An O atom (bonded to 2 In and 1 Zn; to 2 In, 1 Ga and 1 Zn without the defect; 3.27 Å from the defect) at interstitial H (charge -1; as a hydroxyl; nearest metals Ga at 2.4 Å, Zn at 2.5 Å, Ga at 2.5 Å, Zn at 2.7 Å and Zn at 2.8 Å) in a-InGaZnO$_{4}$ cooled at a rate of 3 × 10¹² K/s was studied in LAK on r2SCAN geometries (remark: such values missed their lab check; a learned potential made the glass; it may ionize in a larger cell; metals trap two of the electrons, and in HSE06 such forms are almost never as stable as charge +1; includes a lasting rearrangement of the glass), where its ¹⁷O quadrupole coupling constant (C_Q) equals 1.74 MHz.